Simulation summary

mTASK run on MgGa₂Se₂S₂ [C2], keeping the MgAl₂Se₂S₂ lattice (remark: doubtful) finished: hole conductivity effective mass (directional harmonic mean) = 0.752 m_e
r2SCAN run on Ba₄Al₆O₁₂S [I4̄3m] finished: Hill-averaged Poisson ratio = 0.304, polycrystalline longitudinal sound velocity = 6.255 km s⁻¹, aggregate shear-wave velocity VS = 3.318 km s⁻¹, θD from the mean sound velocity = 416.1 K
PBEsol run on TaAsP [P2/c], -0.8% [010] uniaxial strain finished: average volume per atom = 16.6 Å^3/atom
revTPSS run on Hf₄C₂AsS [P6̄m2] finished: average volume per atom = 15.1 Å^3/atom